Calculated properties

LaTiNi₂Ge₂ (P3̄m1, trigonal) by PBEsol => stiffness matrix element C33 176.7 GPa, stiffness matrix element C44 61.66 GPa, ν_VRH 0.280, polycrystalline P-wave velocity 5.372 km/s, polycrystalline shear wave velocity 2.972 km/s, Debye temperature from elastic constants 384.2 K